Calculated properties

r²SCAN predicts that the (100) surface plane of Rh-Co-Pt compound RhCo2Pt (space group #119) (5.5 Å thick film) has a calculated electronic band gap of 0.00 eV. HSE gives KAg3ZrS4 (potassium silver zirconium sulfide) (space group #215) a calculated electronic band gap of 2.41 eV. HSE06+D3(BJ) gives InSnTe (space group R-3m) a calculated electronic band gap of 0.28 eV. MS1 predicts that La2OsRhSi4 (space group Pm) has a calculated electronic band gap of 0.00 eV.